Computed values

pristine W(110), tetrakis(dimethylamido)hafnium adsorbed on a full inhibitor layer of iodoethane (bound by EtI → C2H4* + I* + ½ H2; 2.7 per nm²), less one molecule per cell,, slab cell with a surface area of 1.48 nm² | r²SCAN+rVV10 (remark: the reference layer relaxed to a lower form) | minimum H(molecule)–W(surface) distance 2.49 angstrom | vertical position of the precursor's Hf atom relative to the topmost non-hydrogen atom of the unperturbed layer, positive above 2.9 angstrom | net molecular charge in the adsorbed state (Bader partitioning) -0.03 e
an O vacancy holding one H in amorphous In-Ga-Zn oxide (In:Ga:Zn = 1:2:1), mean over sites | DD-PBE0 (remark: a learned potential made the glass; not checked against measurements; leaves out levels buried in the valence band, so may be too shallow; some of its traps are shallow in r2SCAN, and may ionise in a larger cell) | occupied Kohn-Sham defect level with respect to the conduction band edge, charge -1 -2.08 eV
(0001)-oriented β-Si3N4 with 6.0 NH2 and 6.0 NH surface species per nm², band of the rock of CH3 bonded to O (2 modes per cell) at the reacting site after the step N-H* + Hf(MeCp)2Me(OMe) → N-Hf(MeCp)2(OMe)* + CH4, A_cell = 1.5 nm² | r²SCAN+rVV10 (remark: such values missed their lab check in r2SCAN+rVV10; the product may have lower forms) | intensity-weighted mean harmonic frequency 1178 1/cm | harmonic frequency ω of the deuterated analog (D for H) 912 1/cm
clean copper (111) surface, ordered monolayer of the thiol C12H23F3S (R-SH → RS* + ½ H2, R = 12,12,12-trifluorododecyl), 1-molecule cell, 4.55 molecules/nm² | rev-vdW-DF2 (remark: without the metal adatoms that real thiolates bind) | tail gauche bond count 0 per cell | avg. no. of bonds to substrate 3 per molecule | average S(molecule)–Cu(surface) bond distance 2.41 angstrom
Si(110):H (1 H per top Si), etch step (*Si)(*SiH)SiCl2 + HCl(g) → (*Si)SiCl3 + *SiH2 (HCl breaking the Si-Si chain bond; once the site has reacted with 1 HCl), 1.25 nm² slab model | rev-vdW-DF2//r²SCAN+rVV10 (remark: not checked against measurements) | reactant adsorption energy (negative if bound) -0.21 eV | reaction energy ΔEr (product relative to isolated reactants) 0.42 eV
TiN(111) surface with a full O monolayer at bulk-continuation N sites, one in three O present as O-H, reaction O-H* + TiCl4 → O-TiCl3* + HCl, slab cell with a surface area of 0.93 nm² | r²SCAN+rVV10 (remark: not checked against measurements; a structure isn't fully relaxed) | reaction energy with the products still adsorbed, referenced to the separated reactants -0.51 eV | reaction energy from the separated reactants to the separated products -0.28 eV | desorption energy of the gaseous by-product 0.23 eV
one copper atom on free-standing monolayer 1H-WS2 with a vacancy of one tungsten and three of its sulfur neighbours (cut from the upper face), in its adsorbed configuration, reached from the upper face | r²SCAN+rVV10 (remark: this method missed its lab check) | height above the mid-plane of the sheet -0.20 angstrom
clean cobalt (0001) surface, ordered monolayer of the alcohol C4H10O (R-OH → RO* + ½ H2, R = butyl), 1-molecule cell, 4.76 molecules/nm² | rev-vdW-DF2 (remark: not checked against measurements; uncertain by about 0.2 μB) | change in slab spin moment due to the molecular overlayer (ferromagnetic state) 0.0 μB per molecule